Computed values

We ran optB86b-vdW on r2SCAN geometries on vacancy-assisted Ir migration in W₂C (P3̄1m) (on the W sublattice, in a pair with one W vacancy) (remark: not checked against measurements) and found that its solute–vacancy binding enthalpy at 0 K (positive when the pair is bound) is 0.42 eV. We ran RPBE on r2SCAN geometries on vacancy-assisted Sb migration in ZrB₂ (P6/mmm) (on the Zr sublattice, in a pair with one Zr vacancy) (remark: not checked against measurements; may not be converged with the cell's size) and found that its solute–vacancy binding enthalpy at 0 K (positive when the pair is bound) is 0.60 eV. When Cd migration by the vacancy mechanism in PtAl2 (Fm-3m) (on Al's site, paired with a vacancy of Al) is calculated with RPBE on r2SCAN geometries (remark: not checked against measurements), the solute–vacancy binding enthalpy at 0 K (positive when the pair is bound) is 0.17 eV. We ran r2SCAN on vacancy-assisted Ta migration in V₂N (P3̄1m) (on the V sublattice, in a pair with one V vacancy) (remark: not checked against measurements) and found that its solute–vacancy binding enthalpy at 0 K (positive when the pair is bound) is 0.22 eV. When vacancy-assisted Au migration in TiSi (Pnma) (substituting for Si, with an Si vacancy partner, cell setting b < c < a) is calculated with PBEsol on r2SCAN geometries (remark: not checked against measurements), the solute–vacancy binding enthalpy at 0 K (positive when the pair is bound) is 0.10 eV. When vacancy-assisted Fe migration in NbB₂ (P6/mmm) (on the Nb sublattice, in a pair with one Nb vacancy) is calculated with PBEsol on r2SCAN geometries (remark: not checked against measurements), the solute–vacancy binding enthalpy at 0 K (positive when the pair is bound) is -0.01 eV. We ran r2SCAN on vacancy-assisted Bi migration in WC (P6̄m2) (on the W sublattice, in a pair with one W vacancy) (remark: not checked against measurements) and found that its solute–vacancy binding enthalpy at 0 K (positive when the pair is bound) is 1.37 eV. We ran optB86b-vdW on r2SCAN geometries on vacancy-assisted vanadium migration in Mo₃Al (Pm3̄n) (on the Mo sublattice, in a pair with one Mo vacancy) (remark: not checked against measurements) and found that its solute–vacancy binding enthalpy at 0 K (positive when the pair is bound) is -0.02 eV. When vacancy-assisted Re migration in HfC (Fm3̄m) (on the Hf sublattice, in a pair with one Hf vacancy) is calculated with RPBE on r2SCAN geometries (remark: not checked against measurements), the solute–vacancy binding enthalpy at 0 K (positive when the pair is bound) is 1.14 eV. We ran PBEsol on r2SCAN geometries on vacancy-assisted Be migration in TiSi₂ (Cmcm) (substituting for Si, with an Si vacancy partner, cell setting a < c < b) (remark: not checked against measurements) and found that its solute–vacancy binding enthalpy at 0 K (positive when the pair is bound) is -0.21 eV. When vacancy-assisted Au migration in Ru₂Al₃ (I4/mmm) (on the Ru sublattice, in a pair with one Ru vacancy) is calculated with optB86b-vdW on r2SCAN geometries (remark: not checked against measurements), the solute–vacancy binding enthalpy at 0 K (positive when the pair is bound) is 0.27 eV. When Be migration by the vacancy mechanism in TiC (Fm-3m) (on Ti's site, paired with a vacancy of Ti) is calculated with PBEsol on r2SCAN geometries (remark: not checked against measurements), the solute–vacancy binding enthalpy at 0 K (positive when the pair is bound) is 1.16 eV. We ran r2SCAN on Cd migration by the vacancy mechanism in ScAl (Pm-3m) (on Sc's site, paired with a vacancy of Sc) (remark: not checked against measurements) and found that its solute–vacancy binding enthalpy at 0 K (positive when the pair is bound) is 0.10 eV. When vacancy-assisted In migration in NbAl₃ (I4/mmm) (on the Al sublattice, in a pair with one Al vacancy) is calculated with optB86b-vdW on r2SCAN geometries (remark: not checked against measurements), the solute–vacancy binding enthalpy at 0 K (positive when the pair is bound) is 0.14 eV. We ran optB86b-vdW on r2SCAN geometries on vacancy-assisted Pt migration in NbC (Fm3̄m) (on the Nb sublattice, in a pair with one Nb vacancy) (remark: not checked against measurements) and found that its solute–vacancy binding enthalpy at 0 K (positive when the pair is bound) is 0.35 eV. We ran PBEsol on r2SCAN geometries on vacancy-assisted Pd migration in MoSi₂ (I4/mmm) (on the Si sublattice, in a pair with one Si vacancy) (remark: not checked against measurements; may not be converged with the cell's size) and found that its solute–vacancy binding enthalpy at 0 K (positive when the pair is bound) is 0.02 eV. When Nb migration by the vacancy mechanism in TaB2 (P6/mmm) (on Ta's site, paired with a vacancy of Ta) is calculated with PBEsol on r2SCAN geometries (remark: not checked against measurements), the solute–vacancy binding enthalpy at 0 K (positive when the pair is bound) is -0.01 eV. When vacancy-assisted Ga migration in RuSi (Pm3̄m) (on the Ru sublattice, in a pair with one Ru vacancy) is calculated with PBEsol on r2SCAN geometries (remark: not checked against measurements; may not be converged with the cell's size), the solute–vacancy binding enthalpy at 0 K (positive when the pair is bound) is 0.25 eV. When vacancy-assisted Pt migration in IrSi (Pnma) (substitutional on the Ir site, paired with an Ir vacancy, b < a < c setting) is calculated with RPBE on r2SCAN geometries (remark: not checked against measurements), the solute–vacancy binding enthalpy at 0 K (positive when the pair is bound) is 0.01 eV. When Ga migration by the vacancy mechanism in VN (P-6m2) (on N's site, paired with a vacancy of N) is calculated with PBEsol on r2SCAN geometries (remark: not checked against measurements; a structure wasn't relaxed in its final electronic state), the solute–vacancy binding enthalpy at 0 K (positive when the pair is bound) is 0.45 eV. When vacancy-assisted Cd migration in Ni₂Al₃ (P3̄m1) (on the Al sublattice, in a pair with one Al vacancy) is calculated with RPBE on r2SCAN geometries (remark: not checked against measurements; the host rearranges differently round the pair and the lone vacancy; in the lowest pair an atom of Ni has filled the Al vacancy and left its own site empty), the solute–vacancy binding enthalpy at 0 K (positive when the pair is bound) is 0.34 eV. When vacancy-assisted Mn migration in Mo₃Si (Pm3̄n) (on the Mo sublattice, in a pair with one Mo vacancy) is calculated with r2SCAN (remark: not checked against measurements), the solute–vacancy binding enthalpy at 0 K (positive when the pair is bound) is 0.20 eV. We ran RPBE on r2SCAN geometries on Rh migration by the vacancy mechanism in Ta2C (P-3m1) (on Ta's site, paired with a vacancy of Ta) (remark: not checked against measurements) and found that its solute–vacancy binding enthalpy at 0 K (positive when the pair is bound) is 0.62 eV. When Y migration by the vacancy mechanism in TiAl3 (I4/mmm) (on Al's site, paired with a vacancy of Al) is calculated with optB86b-vdW on r2SCAN geometries (remark: not checked against measurements), the solute–vacancy binding enthalpy at 0 K (positive when the pair is bound) is 0.56 eV. When vacancy-assisted Hf migration in ZrSi₂ (Cmcm) (on Zr's site, paired with a Zr vacancy, axes c < a < b) is calculated with r2SCAN (remark: not checked against measurements), the solute–vacancy binding enthalpy at 0 K (positive when the pair is bound) is 0.05 eV. We ran PBEsol on r2SCAN geometries on vacancy-assisted Al migration in RhSi (Pnma) (substitutional on the Si site, paired with a Si vacancy, b < a < c setting) (remark: not checked against measurements) and found that its solute–vacancy binding enthalpy at 0 K (positive when the pair is bound) is 0.04 eV. We ran optB86b-vdW on r2SCAN geometries on Sb migration by the vacancy mechanism in ZrN (Fm-3m) (on Zr's site, paired with a vacancy of Zr) (remark: not checked against measurements) and found that its solute–vacancy binding enthalpy at 0 K (positive when the pair is bound) is 0.28 eV. We ran PBEsol on r2SCAN geometries on Cd migration by the vacancy mechanism in OsAl (Pm-3m) (on Al's site, paired with a vacancy of Al) (remark: not checked against measurements; in the lowest pair an atom of Os has filled the Al vacancy and left its own site empty) and found that its solute–vacancy binding enthalpy at 0 K (positive when the pair is bound) is 0.72 eV. We ran PBEsol on r2SCAN geometries on vacancy-assisted Fe migration in TaC (Fm3̄m) (on the C sublattice, in a pair with one C vacancy) (remark: not checked against measurements) and found that its solute–vacancy binding enthalpy at 0 K (positive when the pair is bound) is 0.07 eV. When vacancy-assisted Zr migration in Ti₂N (P4₂/mnm) (on the Ti sublattice, in a pair with one Ti vacancy) is calculated with optB86b-vdW on r2SCAN geometries (remark: not checked against measurements), the solute–vacancy binding enthalpy at 0 K (positive when the pair is bound) is 0.18 eV. We ran PBEsol on r2SCAN geometries on vacancy-assisted Na migration in MoN (Pnma) (substituting for Mo, with an Mo vacancy partner, cell setting b < c < a) (remark: not checked against measurements; the perfect host can distort, which makes this less sure; a structure wasn't relaxed in its final electronic state) and found that its solute–vacancy binding enthalpy at 0 K (positive when the pair is bound) is 0.09 eV. When Pt migration by the vacancy mechanism in RhAl (Pm-3m) (on Al's site, paired with a vacancy of Al) is calculated with RPBE on r2SCAN geometries (remark: not checked against measurements), the solute–vacancy binding enthalpy at 0 K (positive when the pair is bound) is -0.13 eV.